revTPSS run on Sn (tin) in P6_3/mmc, neutral native Sn interstitial (Sn_i), pure-element reservoirs, 32-atom supercell (remark: doubtful: it includes the strain energy of another functional's geometry) finished: E_form = 0.69 eV
r²SCAN+D3(BJ) run on Ga4AlAs5 in R3m, neutral Ga vacancy defect (v_Ga) (site 1 of 4), pure-element reservoirs, 40-atom supercell (remark: doubtful: it includes the strain energy of another functional's geometry) finished: E_form = 3.91 eV
MACE-MPA-0+D3(BJ) (machine-learned potential) run on InGaAl2P4 in P-42m, neutral interstitial Li atom (Li_i), pure-element reservoirs, 32-atom supercell finished: E_form = -0.22 eV
PET-OMat-S (machine-learned potential) run on CdZn5S4Se2 in P3m1, neutral Cd-on-S antisite (site 4 of 4), 36-atom cell, from the pure elements finished: E_form = 4.06 eV
SevenNet-l3i5 (machine-learned potential) run on Ge2Si in P3m1, neutral Si vacancy (site 2 of 2), 24-atom cell, Ge-rich finished: E_form = 1.75 eV
r²SCAN+D3(BJ) run on InGa2P3 in I-4m2, neutral In vacancy, 30-atom cell, from the pure elements (remark: doubtful: it includes the strain energy of another functional's geometry) finished: E_form = 4.36 eV
PET-OMAD-S (machine-learned potential) run on Ag10Cu2Sn3Sb in Pm, neutral Ag vacancy defect (v_Ag) (site 7 of 10), pure-element reservoirs, 32-atom supercell finished: E_form = 0.30 eV
PBEsol+D3 run on InGa3O6 in Cm, neutral O vacancy (site 4 of 6), 30-atom cell, from the pure elements (remark: doubtful: it includes the strain energy of another functional's geometry) finished: E_form = 4.47 eV
r2SCAN run on W3Mo2N5 in Cm, neutral interstitial B atom (B_i), pure-element reservoirs, 30-atom supercell (remark: doubtful) finished: E_form = 2.54 eV
PET-OMat-S (machine-learned potential) run on wurtzite silicon carbide, neutral interstitial H atom (H_i), 48-atom simulation cell, C-rich chemical potentials finished: E_form = 2.65 eV
PBEsol run on AlB2As2P in P3m1, neutral B-on-Al antisite (site 2 of 2), 48-atom cell, from the pure elements finished: E_form = 0.27 eV
PBEsol run on Si3C2Ge in P3m1, neutral Si interstitial, 24-atom cell, from the pure elements finished: E_form = 0.80 eV